First-principles data

formula  symmetry  case  functional  remark  result
Al<sub>2</sub>SbBi  -  slab model of the (110) surface, about 9 Å thick, with P for the outermost Bi  HSE06  -  electron affinity χ 3.98 eV
CoAg  P-3m1  (10-10) surface, 7.0 Å film  PBEsol+DMFT  -  largest paramagnetic-state d-shell local moment at long times 1.576 μ_B; largest instantaneous d-shell magnetic moment 1.858 μ_B; quasiparticle mass renormalisation 4.096
(100)-oriented alpha-sodium monouranate surface  -  11.4 Å film  HISS+SOC  -  theoretical lowest direct bandgap 4.259 eV
AgCu<sub>2</sub>PS<sub>4</sub>  Pmn2<sub>1</sub>  Ca incorporated on the Ag sublattice (Ca<sub>Ag</sub>), 1 in 4  r2SCAN  -  substitution energy E<sub>sub</sub> -2.35 eV
Fe<sub>2</sub>Co<sub>3</sub>  I4/mmm  Cu incorporated on the Co sublattice (Cu<sub>Co</sub>) (8-fold site), 1 in 15  HSE06  -  electronic density of states near the Fermi level (within about 0.4 eV) 0.216 states/eV per atom; spin polarization near E<sub>F</sub> -5.23 %; net spin magnetic moment per cell 56.55 μ_B; largest on-site spin moment 3.218 μ_B
FeCoNi4  Pm  -  r2SCAN  -  volume 10.8 Å³ per atom
Y<sub>2</sub>SSeH<sub>2</sub>  P-3m1  -  WC  doubtful: it includes the strain energy of another functional's geometry  formation energy -1.58 eV atom⁻¹
Nb<sub>2</sub>Te  P4/nmm  free-standing 2D crystal, 1 layer  r2SCAN+D3(BJ)  -  mean NN distance 2.866 angstrom; geometric thickness (center to center of the outermost atoms) 7.567 angstrom; lattice constant a 3.472 angstrom
KIrTeSe  C2/m  -  MACE-MPA-0 (machine-learned potential)  -  formation energy -0.54 eV atom⁻¹
Y<sub>2</sub>Au<sub>4</sub>ZnGa<sub>3</sub>  C222  Pd incorporated on the Au sublattice (Pd<sub>Au</sub>) (site 2 of 3), 1 in 12  r2SCAN  -  lattice constant a 6.067 angstrom; lattice parameter b 6.070 angstrom; lattice constant c 10.54 angstrom; mean distance between the dopant and its 4 nearest neighbours 2.514 angstrom; volumetric strain based on volume per atom -0.622 %
ordered MoS<sub>0.5</sub>SeTe<sub>0.5</sub>  Cm  free-standing 2D crystal, 2 layers  MGGAC  doubtful  ionization energy 5.85 eV
RbCuO2  Cmcm  (100) surface, 7.3 Å film  vdW-DF3-opt2  -  ionization energy 3.77 eV